First-principles data

| crystal | symmetry | case | method | surface energy per unit area [J/m^2] |
|---|---|---|---|---|
| AgCu4La | No. 216 | (311) surface plane | r²SCAN | 1.2 |
| SrGe2 | P-3m1 | (02-21) surface | r²SCAN | 0.7 |
| Mo3Ga3Ge2As | C2 | (021) surface | r2SCAN+rVV10 | 1.9 |
| Hf5ThN8 | No. 212 | (110) surface plane | r²SCAN | 1.7 |